{"compound": "aqueous [Cu(C₂H₄NO₂)(OH)]⁻ ion", "system": "linear, singlet, ligand bound by 1 amine N; ligand, in any protonation state: glycinate", "method": "ωB97M-V/SMD//B3LYP-D4 with no outer waters", "E(HOMO) [eV]": -8.300, "LUMO energy level (E_LUMO, potentially a diffuse state) [eV]": 0.893, "solvation free energy (continuum model) [kJ mol⁻¹]": -335.1, "μ (center-of-mass origin) [D]": 14.00}
{"compound": "aqueous [Si(C2H4NO2)(OH)3]", "system": "trigonal bipyramidal, singlet, ligand bound by 1 O on N and 1 carbonyl O, protonated at amide N; ligand, in any protonation state: acetohydroxamate", "method": "ωB97M-V/SMD//B3LYP-D4 with no outer waters", "E(HOMO) [eV]": -9.859, "LUMO energy level (E_LUMO, potentially a diffuse state) [eV]": 0.724, "solvation free energy (continuum model) [kJ mol⁻¹]": -94.9, "molecular dipole moment [D]": 9.65}
{"compound": "water-solvated [BiCl₃(H₂O)₃] complex", "system": "singlet with an octahedral ligand arrangement", "method": "ωB97M-V/SMD//B3LYP-D4 with no outer waters", "E(HOMO) [eV]": -9.726, "LUMO energy level (E_LUMO, potentially a diffuse state) [eV]": 0.347, "solvation free energy (continuum model) [kJ mol⁻¹]": -157.9, "molecular dipole moment [D]": 14.03}
{"compound": "aqueous [SbF₅(OH)]⁻ ion", "system": "singlet with an octahedral ligand arrangement", "method": "ωB97M-V/SMD//B3LYP-D4 with no outer waters", "E(HOMO) [eV]": -11.929, "LUMO energy level (E_LUMO, potentially a diffuse state) [eV]": -0.107, "solvation free energy (continuum model) [kJ mol⁻¹]": -220.4, "μ (center-of-mass origin) [D]": 3.41}
{"compound": "aqueous [MoF2(OH)2(H2O)2]", "system": "distorted octahedral, triplet", "method": "ωB97M-V/SMD//B3LYP-D4 with no outer waters", "E(HOMO) [eV]": -8.467, "LUMO energy level (E_LUMO, potentially a diffuse state) [eV]": 0.223, "solvation free energy (continuum model) [kJ mol⁻¹]": -198.7, "molecular dipole moment [D]": 16.32}
{"compound": "[VOF(H₂O)₄]⁺ cation in water", "system": "spin-1/2, in a distorted octahedral environment", "method": "ωB97M-V/SMD//B3LYP-D4 with no outer waters", "E(HOMO) [eV]": -10.184, "LUMO energy level (E_LUMO, potentially a diffuse state) [eV]": 0.200, "solvation free energy (continuum model) [kJ mol⁻¹]": -392.1, "μ (center-of-mass origin) [D]": 13.73}
{"compound": "aqueous [TeO(C₆H₄O₂)(OH)₃]⁻ ion", "system": "octahedral, singlet, ligand bound by 2 phenolic O; ligand, in any protonation state: catecholate", "method": "ωB97M-V/SMD//B3LYP-D4 with no outer waters", "E(HOMO) [eV]": -8.112, "LUMO energy level (E_LUMO, potentially a diffuse state) [eV]": -0.195, "solvation free energy (continuum model) [kJ mol⁻¹]": -272.4, "μ (center-of-mass origin) [D]": 4.23}
{"compound": "[Ga(C₂O₄)(H₂O)₄]⁺ cation in water", "system": "octahedral, singlet, ligand bound by 2 carboxyl O; ligand, in any protonation state: oxalate", "method": "ωB97M-V/SMD//B3LYP-D4 with no outer waters", "E(HOMO) [eV]": -10.238, "LUMO energy level (E_LUMO, potentially a diffuse state) [eV]": 0.292, "solvation free energy (continuum model) [kJ mol⁻¹]": -615.8, "μ (center-of-mass origin) [D]": 30.27}